At the DFT-r2SCAN level, LaAsS<sub>3</sub> (#33) shows a longitudinal piezoelectric e constant maximised over direction of 0.45 C/m2, a max. longitudinal piezo coefficient d of 13.2 pC/N, a max. piezo charge constant d (shear mode) of 26.9 pC/N, an abs(d<sub>h</sub>) of 2.5 pC/N, a maximum longitudinal piezoelectric voltage coefficient g<sub>33</sub>* of 71.8 mV m/N and a largest squared electromechanical coupling coefficient for thickness vibration of 1.8 %.
At the r2SCAN and HSE06 level, lanthanum aluminum vanadium sulfide (La<sub>3</sub>AlVS<sub>7</sub>) (#173) shows a longitudinal piezoelectric e constant maximised over direction of 1.40 C/m2, a max. longitudinal piezo coefficient d of 45.1 pC/N, a max. piezo charge constant d (shear mode) of 47.5 pC/N, an abs(d<sub>h</sub>) of 13.1 pC/N, a maximum longitudinal piezoelectric voltage coefficient g<sub>33</sub>* of 214 mV m/N and a largest squared electromechanical coupling coefficient for thickness vibration of 17.2 %.
At the r2SCAN+rVV10 and r2SCAN level, thallium lead chloride (Tl<sub>3</sub>PbCl<sub>5</sub>) (#76) shows a longitudinal piezoelectric e constant maximised over direction of 0.66 C/m2, a max. longitudinal piezo coefficient d of 24.1 pC/N, an abs(d<sub>h</sub>) of 9.7 pC/N, a maximum longitudinal piezoelectric voltage coefficient g<sub>33</sub>* of 76.1 mV m/N, a largest squared electromechanical coupling coefficient for thickness vibration of 3.6 % and a maximum effective transverse piezoelectric stress constant of a clamped thin film of 0.28 C/m2.
According to DFT-r2SCAN, BiGeF<sub>5</sub> (#1) has a longitudinal piezoelectric e constant maximised over direction of 1.56 C/m2, a maximum longitudinal piezoelectric voltage coefficient g<sub>33</sub>* of 511 mV m/N, a largest squared electromechanical coupling coefficient for thickness vibration of 44.8 %, a highest thickness-shear piezoelectric coupling K² of 26.6 % and a maximum effective transverse piezoelectric stress constant of a clamped thin film of 1.06 C/m2.
According to r2SCAN+U and HSE06, V3Mo(PO4)6 (P1) has a longitudinal piezoelectric e constant maximised over direction of 0.36 C/m2, a max. longitudinal piezo coefficient d of 2.7 pC/N, a max. piezo charge constant d (shear mode) of 3.5 pC/N, an abs(d<sub>h</sub>) of 1.9 pC/N, a maximum longitudinal piezoelectric voltage coefficient g<sub>33</sub>* of 15.3 mV m/N and a largest squared electromechanical coupling coefficient for thickness vibration of 0.5 %.
According to r2SCAN+rVV10 and r2SCAN, ordered Mg<sub>0.5</sub>Cd<sub>0.5</sub>Se<sub>0.5</sub>S<sub>0.5</sub> (#156) has a longitudinal piezoelectric e constant maximised over direction of 0.48 C/m2, a max. longitudinal piezo coefficient d of 10.3 pC/N, a max. piezo charge constant d (shear mode) of 15.2 pC/N, an abs(d<sub>h</sub>) of 0.4 pC/N, a maximum longitudinal piezoelectric voltage coefficient g<sub>33</sub>* of 134 mV m/N and a largest squared electromechanical coupling coefficient for thickness vibration of 3.7 %.
According to r2SCAN+rVV10 and r2SCAN, Ag<sub>2</sub>CdGeTe<sub>2</sub>Se<sub>2</sub> (#5) has a longitudinal piezoelectric e constant maximised over direction of 0.24 C/m2, a max. longitudinal piezo coefficient d of 6.5 pC/N, a max. piezo charge constant d (shear mode) of 12.2 pC/N, a maximum longitudinal piezoelectric voltage coefficient g<sub>33</sub>* of 54.7 mV m/N, a largest squared electromechanical coupling coefficient for thickness vibration of 0.8 % and a highest thickness-shear piezoelectric coupling K² of 1.9 %.
At the DFT-r2SCAN level, magnesium indium vanadium oxide (Mg<sub>2</sub>InVO<sub>6</sub>) (#146) shows a longitudinal piezoelectric e constant maximised over direction of 2.32 C/m2, a max. longitudinal piezo coefficient d of 17.6 pC/N, a max. piezo charge constant d (shear mode) of 34.1 pC/N, an abs(d<sub>h</sub>) of 7.0 pC/N, a maximum longitudinal piezoelectric voltage coefficient g<sub>33</sub>* of 81.4 mV m/N and a largest squared electromechanical coupling coefficient for thickness vibration of 11.7 %.